Computed values

According to PBE+D3(BJ), an ultrathin sheet of trigonal beryllium dichloride (space group P-3m1) (4 layers) has an ionization energy of 7.57 eV. At the HSE06 level, an ultrathin sheet of GaInAl2Se4 (remark: doubtful) shows an ionization energy of 6.44 eV. At the WC level, a (001) film of ScN (about 11 Å thick, with Al for the outermost Sc) shows an ionization energy of 5.39 eV. According to PBE, trigonal Ga3P2As (11-20) (space group P3m1) (3.9 Å film) has an ionization energy of 5.45 eV. At the LDA level, trigonal Hg3SeTe2 (11-20) (space group P3m1) (9.0 Å film) shows an ionization energy of 5.20 eV. According to PBE0@PBE, tetragonal thallium monoselenide (101) (10.8 Å film) has an ionization energy of 5.64 eV. According to vdW-DF-cx, rhombohedral SrBaO2 (11-20) (space group R-3m) (9.6 Å film) has an ionization energy of 2.08 eV. At the PBEsol level, rhombohedral CaSrF4 (11-20) (space group R-3m) (4.0 Å film) shows an ionization energy of 7.16 eV.